First-principles data

Formula  Space group  System  Functional  Remark  Result
β-Si3N4  P63/m  interstitial Ir, net spin 1 μB at charge +2 and 2 μB at charge +1  DD-r2SCAN  such values missed their lab check  emission width at 0 K (electron capture at charge +2) 0.65 eV
monoclinic HfO2  P21/c  interstitial F next to interstitial H, net spin 0 μB at charge 0 and 1 μB at charge -1  DFT-HSE06  one charge is never the lowest (negative U); the host also self-traps holes; such values missed their lab check  emission width at 0 K (hole capture at charge -1) 0.52 eV
diamond cubic Si  Fd-3m  S on Si's site next to interstitial Ni, net spin 0 μB at charge +2 and 1 μB at charge +1  DFT-HSE06  such values missed their lab check  emission width at 0 K (electron capture at charge +2) 0.06 eV; emission width at 0 K (hole capture at charge +1) 0.12 eV
4H-SiC  -  titanium–vacancy complex (Ti_Si–V_C), at the h site of C and the k site of Si, spin moment 1 μB in charge state -1 and 0 μB in charge state -2  DFT-HSE06  such values missed their lab check  emission width at 0 K (hole capture at charge -2) 0.39 eV
alpha-GaN  -  silver substitutional on gallium, total spin moment of 2 μB in the 0 charge state and 1 μB in the -1 charge state  DFT-HSE06  such values missed their lab check  emission width at 0 K (electron capture at charge 0) 0.36 eV; emission width at 0 K (hole capture at charge -1) 0.34 eV
quartz (SiO2)  P3221, trigonal  iridium interstitial, M_tot = 2 μ_B at q = +1, M_tot = 1 μ_B at q = 0, metastable state at q = +1  HISS  such values missed their lab check  emission width at 0 K (electron capture at charge +1) 0.51 eV; emission width at 0 K (hole capture at charge 0) 0.54 eV
monoclinic ZrO2  -  ruthenium substitutional on zirconium, total spin moment of 0 μB in the -2 charge state and 1 μB in the -3 charge state  HISS  a lower electronic state was found; one charge is never the lowest (negative U); one vibration describes it poorly; the host also self-traps holes; such values missed their lab check  emission width at 0 K (hole capture at charge -3) 0.44 eV